Pt(001) on Ga2O3(010) (β-gallia structure)
functional: r²SCAN+rVV10 with HSE06 band edges
n-type SBH: 1.65 eV
observed: Pt on Ga2O3 (β): Schottky barrier for electrons 1.59 eV (single crystal, (010) face, 300 K, C-V)

bilayer with MoS2 on top of MoSTe
functional: HSE06 with r²SCAN's spin-orbit shift
computed band gap Eg of MoSTe: 1.49 eV
computed band gap Eg of MoS2: 2.07 eV

KBr(001) covered by Nb(110)
functional: r²SCAN+rVV10
remark: this method failed a lab check: a work of adhesion's change between two substrates
separation work: 0.460 J/m²
work of adhesion (lesser of the work of separation and twice the metal surface energy): 0.455 J/m²
equilibrium wetting angle θeq: 145 °

Pbam Ti9Se2(010)/P63/mmc Ti(0001) interface
functional: r²SCAN+rVV10
ideal work of separation (W_sep): 3.28 J/m²
shortest distance across the interface: 2.57 angstrom
contact potential difference Φ(Ti9Se2) − Φ(Ti): -0.623 eV